Computed values

DFT-LDA run on CsY2F7 (Cmmm, no. 65) finished: calculated maximum gap around the Fermi energy = 6.572 eV, calculated energy gap between occupied and unoccupied states = 6.572 eV